DFT results

With DFT (r2SCAN), we obtain for C11b MoSi2 with Mn substituted on Mo sites at the (114)[1-10] symmetric tilt grain boundary (preferred segregation site, areal solute density 1/0.81 nm⁻²) a shortest Mn-Si distance from the solute of 2.38 Å, a shortest Mn-Mo distance from the solute of 3.06 Å, a Bader charge of the Mn solute of 0.20 e, a Hirshfeld magnetic moment of the Mn solute of 1.94 μB and a Voronoi volume of the Mn solute of 13.5 Å³.
With DFT (r2SCAN), we obtain for Mn replacing Ti at the bcc Ta(110)/C54 TiSi2(001) coincidence interface (most stable site, one solute atom per 1.18 nm², matched at 6:15 surface cells, rotated by 10.7°, Ta strained by 1.6% and 0.2%, with a the shortest axis and c the longest) (remark: an idealized interface, with no sites tried inside the Ta) a shortest Mn-Si distance from the solute of 2.39 Å, a shortest Mn-Ta distance from the solute of 2.77 Å, a shortest Mn-Ti distance from the solute of 3.03 Å, a Bader charge of the Mn solute of 0.17 e, a Hirshfeld magnetic moment of the Mn solute of 2.41 μB and a Voronoi volume of the Mn solute of 13.9 Å³.